When TaNb₂Si₃Ge₃ (C2) is calculated with hybrid DFT (HSE06), the calculated energy band gap is 0.00 eV. When Pu₄As₃P (Pm3̄m) is calculated with AM05, the calculated energy band gap is 0.00 eV. We ran HSE06+D3 on Zr5SSe9 (P3m1) (-1% biaxial strain in the (0001) plane) and found that its calculated energy band gap is 0.84 eV. When a sheet of HfZrTi2Se8 (+0.5% uniaxial strain in its plane, at right angles to a shortest lattice vector) is calculated with GW (G₀W₀@r2SCAN), the calculated energy band gap is 1.01 eV. When β-O (R-3m) (at 1.5 GPa) is calculated with DFT (LDA) (remark: doubtful: the pseudopotential, basis or grid may have caused an error), the calculated energy band gap is 0.18 eV. When Ti2MoGe2Si4 (C222) (+0.75% biaxial strain in the (100) plane) is calculated with r2SCAN-L, the calculated energy band gap is 0.00 eV. When α-MoO₃ (Pnma) ((010) biaxial strain, ε = +1.6%) is calculated with hybrid DFT (HSE06), the calculated energy band gap is 3.51 eV. In the lab, unstrained MoO3 (α, orthorhombic, Pnma) shows an optical gap of 3.1 eV (powder, 298 K, approximate, UV-Vis diffuse reflectance). We ran DFT (r2SCAN) on the barium niobium tin oxide Ba₃Nb₂SnO₉ (P3̄m1) ((101̄0) biaxial strain, ε = +2%) and found that its calculated energy band gap is 0.00 eV. When LiZnAs (P63mc) is calculated with WC, the calculated energy band gap is 0.55 eV. When LiZnAs (F-43m) is measured, the band gap is 1.51 eV. When In₃AlP₂Sb₂ (Amm2) is calculated with DFT (PBEsol), the calculated energy band gap is 0.00 eV. We ran r2SCAN+D3(BJ) on ZnGeAs₂ (Ama2) and found that its calculated energy band gap is 0.00 eV. In the lab, ZnGeAs2 (chalcopyrite, I-42d) shows a band gap of 1.16 eV. When the barium niobium phosphide BaNbP₂ (R3̄m) is calculated with HISS, the calculated energy band gap is 0.00 eV. When the copper hafnium zirconium selenide Cu₄HfZrSe₆ (Pm) (uniaxial strain ε = +0.8% along [010]) is calculated with HSE06+D3(BJ), the calculated energy band gap is 1.15 eV. We ran hybrid DFT (HSE06) on LaFe₂Ga intermetallic (P6₃/mmc) (alternating spin-up and spin-down (112̄0) planes) and found that its calculated energy band gap is 0.00 eV. We ran HSE06+D3 on CO₂ (Pa3̄) (uniaxial strain ε = +3% along [110]) and found that its calculated energy band gap is 8.53 eV. We ran HSEsol+SOC on Pd₆AuCu₂Sn₃ intermetallic (Pmmm) (-2.25% equibiaxial strain in (010), other strain components zero) and found that its calculated energy band gap is 0.00 eV.